Simulation summary

Formula & Case & Theory & Remark & Quadrupole coupling C_Q of ¹⁷O [MHz] & Field-gradient asymmetry η \\
\hline
amorphous InGaZnO4 of low density (5.24 g/cm³) & O atom (bonded to 2 In and 1 Ga; 3.77 Å from the defect) at an O vacancy (charge 0; the missing O was bonded to 1 In, 1 Ga and 1 Zn; nearest metals In at 1.4 Å, Ga at 1.4 Å, Zn at 2.6 Å, Zn at 3.4 Å and Zn at 3.5 Å) & r²SCAN & such values missed their lab check; a learned potential made the glass & 5.45 & 0.68 \\